Relaxed structures from a DFT study of the reaction Ge-O-H* + SiMe3(NMe2) → Ge-O-SiMe3* + HNMe2 (next cycle's ligand exchange; following O-H* + GeCl4 → O-GeCl3* + HCl and then O-GeCl3* + H2O → O-GeCl2(OH)* + HCl and then O-GeCl2(OH)* + H2O → O-GeCl(OH)2* + HCl and then O-GeCl(OH)2* + H2O → O-Ge(OH)3* + HCl; the grafted Ge is bonded to one O of the surface) on α-cristobalite SiO2(101) with 4.9 single silanols per nm²

They can include metastable forms, forms that only their symmetry keeps from distorting, and reference structures, such as a clean host or a free molecule. Many lattices were held, and may come from another functional. Learned potentials proposed many of the starting structures, and made any amorphous part.

A slab (5 C, 1 Ge, 33 H, 1 N, 67 O and 33 Si atoms), relaxed in r2SCAN+rVV10 with the first 40 atoms held:
140
Lattice="12.8567 0 0 -2.0524 12.6918 0 0 0 27.5" pbc="T T F"
H 7.08 2.814 6
H 3.353 5.987 6
H -0.375 9.16 6
H 8.755 12.333 6
H 1.73 0.184 6.474
H 10.859 3.357 6.474
H 7.132 6.53 6.474
H 3.405 9.703 6.474
O 5.86 1.102 7.332
O 2.133 4.275 7.332
O 11.262 7.448 7.332
O 7.535 10.621 7.332
Si 6.589 2.542 7.355
Si 2.862 5.715 7.355
Si -0.866 8.888 7.355
Si 8.264 12.061 7.355
Si 2.254 0.294 7.843
O 9.266 0.518 7.774
Si 11.383 3.467 7.843
O 5.539 3.691 7.774
Si 7.656 6.64 7.843
O 1.812 6.864 7.774
Si 3.929 9.813 7.843
O 10.942 10.037 7.774
O 0 2.816 7.898
O 9.129 5.989 7.898
O 5.402 9.162 7.898
O 1.675 12.335 7.898
Si 5.232 0.017 8.345
O 2.383 1.84 8.29
Si 1.505 3.19 8.345
O 11.512 5.013 8.29
Si 10.634 6.363 8.345
O 7.785 8.186 8.29
Si 6.907 9.536 8.345
O 4.058 11.358 8.29
O 7.806 2.577 8.414
O 4.078 5.75 8.414
O 0.351 8.923 8.414
O 9.48 12.096 8.414
Si 9.113 1.724 8.846
Si 10.774 11.238 8.845
O 10.411 2.682 8.864
Si 5.378 4.892 8.857
O 6.68 5.85 8.866
Si 1.646 8.066 8.854
O 2.955 9.016 8.871
O -0.771 12.184 8.871
O 1.567 3.84 9.818
O 10.699 7.02 9.814
O 6.901 10.16 9.84
O 5.233 0.582 9.861
O 8.971 1.153 10.347
O 10.494 10.662 10.325
O 5.202 4.318 10.359
O 1.411 7.504 10.352
O 0.249 2.056 11.203
O 9.229 5.32 11.155
Si 10.028 6.723 11.241
Si 0.941 3.52 11.264
O 5.503 8.512 11.329
Si 6.303 9.922 11.32
Si 4.66 0.359 11.356
O 1.854 11.619 11.462
O -0.152 4.659 11.611
O 8.999 7.911 11.593
O 3.634 1.561 11.695
O 5.322 11.134 11.737
O -0.307 10.117 11.846
Si 11.084 10.788 11.821
Si 9.513 1.395 11.855
Si 5.708 4.509 11.889
Si 1.92 7.617 11.882
O 3.405 7.001 12.005
O 10.979 0.766 12.091
O 7.192 3.906 12.097
O 9.626 2.963 12.225
Si 8.735 4.304 12.322
O 5.808 6.075 12.286
O -1.603 12.328 12.279
O 5.87 0.437 12.426
Si 12.539 1.057 12.355
O 2.097 3.58 12.389
O 11.182 6.69 12.375
Si 4.916 7.419 12.374
O 2.03 9.152 12.396
O 7.505 9.915 12.402
Si 1.15 10.516 12.418
Si -0.376 5.798 12.742
O 8.472 0.657 12.824
Si 3.407 2.72 12.811
O 0.912 6.774 12.83
Si 8.8 9.02 12.753
O 10.095 9.992 12.828
Si 5.175 12.331 12.829
O 4.692 3.707 12.856
O -0.073 1.759 13.809
O 8.952 5.032 13.77
O 4.902 8.037 13.882
O 0.972 11.049 13.929
H 0.847 1.757 14.122
H 9.855 4.972 14.119
O -0.741 5.069 14.157
H 8.701 7.343 14.225
O 8.512 8.29 14.176
O 3.034 2.088 14.251
H -0.42 4.163 14.265
H 5.749 8.233 14.299
O 5.098 11.832 14.357
H 4.563 11.047 14.627
H 3.643 1.445 14.679
H 11.282 8.533 14.726
H 3.259 9.317 14.763
H 10.881 10.79 14.998
H 5.57 0.143 15.109
O 3.359 10.138 15.267
O 4.643 0.152 15.407
Ge 1.938 11.2 15.397
H 0.022 8.452 15.489
C -1.036 8.201 15.617
H -1.105 7.109 15.658
H -1.837 12.364 15.797
C 10.664 11.335 15.917
H 9.572 11.372 16.048
H 8.737 8.834 16.649
H 0.017 10.834 16.804
O 1.058 10.895 16.826
N -1.517 10.702 17.053
Si 11.158 8.939 17.194
C 9.369 8.495 17.473
H 9.248 7.41 17.554
H -1.339 12.493 18.142
C -1.727 11.478 18.279
H 8.991 8.933 18.402
H 10.066 11.551 18.544
H -0.537 7.311 18.621
C -0.649 8.4 18.636
H 0.351 8.838 18.573
H -1.187 11.022 19.11
H -1.085 8.666 19.602

A slab (5 C, 1 Ge, 33 H, 1 N, 67 O and 33 Si atoms), relaxed in r2SCAN+rVV10 with the first 40 atoms held:
140
Lattice="12.8567 0 0 -2.0524 12.6918 0 0 0 27.5" pbc="T T F"
H 7.08 2.814 6
H 3.353 5.987 6
H -0.375 9.16 6
H 8.755 12.333 6
H 1.73 0.184 6.474
H 10.859 3.357 6.474
H 7.132 6.53 6.474
H 3.405 9.703 6.474
O 5.86 1.102 7.332
O 2.133 4.275 7.332
O 11.262 7.448 7.332
O 7.535 10.621 7.332
Si 6.589 2.542 7.355
Si 2.862 5.715 7.355
Si -0.866 8.888 7.355
Si 8.264 12.061 7.355
Si 2.254 0.294 7.843
O 9.266 0.518 7.774
Si 11.383 3.467 7.843
O 5.539 3.691 7.774
Si 7.656 6.64 7.843
O 1.812 6.864 7.774
Si 3.929 9.813 7.843
O 10.942 10.037 7.774
O 0 2.816 7.898
O 9.129 5.989 7.898
O 5.402 9.162 7.898
O 1.675 12.335 7.898
Si 5.232 0.017 8.345
O 2.383 1.84 8.29
Si 1.505 3.19 8.345
O 11.512 5.013 8.29
Si 10.634 6.363 8.345
O 7.785 8.186 8.29
Si 6.907 9.536 8.345
O 4.058 11.358 8.29
O 7.806 2.577 8.414
O 4.078 5.75 8.414
O 0.351 8.923 8.414
O 9.48 12.096 8.414
Si 10.772 11.237 8.841
Si 9.112 1.721 8.852
O 10.409 2.681 8.864
Si 5.379 4.892 8.857
O 6.681 5.849 8.866
Si 1.647 8.067 8.852
O 2.956 9.016 8.869
O -0.774 12.185 8.871
O 5.264 0.635 9.839
O 1.537 3.821 9.829
O 10.689 7.013 9.817
O 6.904 10.158 9.84
O 10.479 10.64 10.309
O 8.984 1.139 10.353
O 5.198 4.319 10.359
O 1.42 7.505 10.35
O 9.272 5.278 11.173
O 1.86 11.583 11.241
Si 4.651 0.335 11.303
O 0.202 2.065 11.258
Si 0.927 3.515 11.286
Si 10.035 6.702 11.251
O 5.567 8.46 11.327
Si 6.324 9.892 11.322
O 8.983 7.867 11.615
O 3.608 1.508 11.69
O -0.136 4.673 11.662
O 5.307 11.07 11.749
O -0.29 10.102 11.785
Si 11.096 10.759 11.793
Si 9.491 1.349 11.88
Si 5.709 4.48 11.891
Si 1.942 7.639 11.874
O 3.424 7.02 11.998
O 7.2 3.889 12.08
O 10.958 0.725 12.152
O -1.607 12.301 12.246
O 9.606 2.913 12.263
Si 8.742 4.272 12.335
O 5.795 6.035 12.326
Si 1.18 10.549 12.291
O 5.824 0.357 12.416
Si 12.526 1.02 12.383
O 2.104 3.551 12.39
O 11.196 6.712 12.377
Si 4.94 7.403 12.388
O 2.052 9.181 12.367
O 7.539 9.919 12.391
O 8.433 0.593 12.824
Si 3.406 2.675 12.804
O 4.704 3.643 12.84
Si -0.356 5.84 12.766
O 0.938 6.806 12.832
Si 8.816 9.002 12.756
O 10.131 9.951 12.813
Si 5.132 12.265 12.835
O 1.069 11.265 13.719
O 8.946 5.002 13.782
O -0.045 1.634 13.87
O 4.923 8.048 13.882
H 0.896 1.721 14.105
H 9.842 4.948 14.146
O 3.021 2.059 14.249
O -0.733 5.177 14.207
O 8.516 8.322 14.2
H 8.754 7.393 14.308
H 5.768 8.212 14.317
H -0.284 4.359 14.447
O 5.028 11.766 14.365
H -0.861 9.198 14.555
H 4.452 11.017 14.639
H 3.636 1.439 14.707
H 3.012 9.347 14.835
H 9.636 10.75 15.047
H 5.502 0.141 15.199
H 0.617 8.638 15.343
Ge 1.76 11.287 15.345
O 3.138 10.153 15.356
H 9.325 12.468 15.416
O 4.579 0.186 15.504
C -0.457 8.796 15.492
H -0.918 7.814 15.637
H -1.249 12.007 15.667
C 9.635 11.504 15.83
N -1.858 11.628 16.39
O 0.527 11.164 16.492
H 9.622 8.961 16.643
H 8.945 11.203 16.615
Si -0.853 9.95 16.932
H 12.596 0.847 17.194
C 10.334 9.138 17.454
C -1.843 12.603 17.507
H 1.241 0.091 17.803
H 10.602 8.155 17.861
H 9.805 9.664 18.259
H 10.454 12.183 18.344
H 1.056 9.477 18.45
C 0.014 9.77 18.598
H 0.048 10.736 19.114
H -0.475 9.052 19.26

A slab (5 C, 1 Ge, 33 H, 1 N, 67 O and 33 Si atoms), relaxed in r2SCAN+rVV10 with the first 40 atoms held:
140
Lattice="12.8567 0 0 -2.0524 12.6918 0 0 0 27.5" pbc="T T F"
H 7.08 2.814 6
H 3.353 5.987 6
H -0.375 9.16 6
H 8.755 12.333 6
H 1.73 0.184 6.474
H 10.859 3.357 6.474
H 7.132 6.53 6.474
H 3.405 9.703 6.474
O 5.86 1.102 7.332
O 2.133 4.275 7.332
O 11.262 7.448 7.332
O 7.535 10.621 7.332
Si 6.589 2.542 7.355
Si 2.862 5.715 7.355
Si -0.866 8.888 7.355
Si 8.264 12.061 7.355
Si 2.254 0.294 7.843
O 9.266 0.518 7.774
Si 11.383 3.467 7.843
O 5.539 3.691 7.774
Si 7.656 6.64 7.843
O 1.812 6.864 7.774
Si 3.929 9.813 7.843
O 10.942 10.037 7.774
O 0 2.816 7.898
O 9.129 5.989 7.898
O 5.402 9.162 7.898
O 1.675 12.335 7.898
Si 5.232 0.017 8.345
O 2.383 1.84 8.29
Si 1.505 3.19 8.345
O 11.512 5.013 8.29
Si 10.634 6.363 8.345
O 7.785 8.186 8.29
Si 6.907 9.536 8.345
O 4.058 11.358 8.29
O 7.806 2.577 8.414
O 4.078 5.75 8.414
O 0.351 8.923 8.414
O 9.48 12.096 8.414
Si 9.111 1.722 8.847
Si 1.646 8.065 8.85
Si 10.773 11.238 8.845
O 10.41 2.68 8.864
Si 5.379 4.892 8.857
O 6.68 5.85 8.866
O 2.955 9.016 8.871
O -0.771 12.182 8.87
O 5.261 0.61 9.85
O 1.563 3.834 9.821
O 10.693 7.013 9.817
O 6.899 10.156 9.842
O 8.96 1.142 10.343
O 1.41 7.492 10.342
O 10.488 10.665 10.326
O 5.204 4.313 10.357
O 0.251 2.029 11.185
O 9.262 5.293 11.174
Si 4.674 0.323 11.327
Si 0.949 3.49 11.268
Si 10.048 6.705 11.257
O 5.567 8.462 11.338
Si 6.333 9.892 11.331
O 1.893 11.564 11.32
O -0.141 4.622 11.646
O 9.021 7.885 11.636
O 3.624 1.49 11.707
O -0.287 10.109 11.793
Si 11.099 10.774 11.816
O 5.322 11.07 11.776
Si 9.51 1.359 11.852
Si 5.72 4.469 11.888
Si 1.942 7.593 11.863
O 3.432 6.991 11.963
O 10.979 0.725 12.062
O 7.21 3.876 12.076
O 9.632 2.922 12.236
Si 12.535 1.035 12.337
Si 8.752 4.27 12.329
O 5.81 6.027 12.321
Si 1.183 10.507 12.32
O -1.591 12.312 12.289
O 5.858 0.374 12.427
O 2.116 3.533 12.382
O 11.219 6.68 12.373
Si 4.94 7.384 12.373
O 2.042 9.13 12.378
O 7.548 9.915 12.396
O 8.471 0.61 12.819
Si 3.418 2.666 12.81
O 4.714 3.638 12.84
Si -0.35 5.781 12.758
O 0.955 6.74 12.819
Si 8.831 9.013 12.782
O 10.134 9.976 12.838
Si 5.17 12.286 12.844
O -0.1 1.753 13.785
O 8.955 4.981 13.785
O 1.058 11.147 13.792
O 4.889 8.014 13.877
H 0.801 1.716 14.145
H 9.851 4.921 14.149
O -0.716 5.1 14.192
O 8.503 8.321 14.212
O 3.04 2.058 14.261
H -0.373 4.211 14.347
H 8.789 7.409 14.336
H 5.725 8.164 14.333
O 5.076 11.815 14.385
H 0.033 8.409 14.644
H 4.571 11.014 14.645
H 3.627 1.421 14.714
H 3.261 9.27 14.68
H 8.368 11.296 14.712
H 10.649 11.832 14.887
H 10.528 0.328 15.135
H 11.361 9.212 15.066
H 5.519 0.078 15.286
O 3.311 10.049 15.256
Ge 1.902 11.124 15.324
C -0.7 8.562 15.443
C 8.712 11.996 15.476
O 4.586 0.055 15.567
H -1.136 7.581 15.665
N 10.125 11.789 15.755
H 12.493 1.129 16.372
H 8.132 11.806 16.384
O 0.788 10.756 16.578
C 12.698 0.09 16.683
H -1.133 12.649 16.802
H 2.141 7.933 16.903
Si 0.06 9.293 16.976
C 1.379 8.166 17.653
H 10.182 12.636 17.665
H 10.812 10.245 17.769
H 0.944 7.218 17.984
C -1.231 9.689 18.242
H 1.887 8.618 18.51
H 11.211 8.769 18.666
H -0.824 10.285 19.064
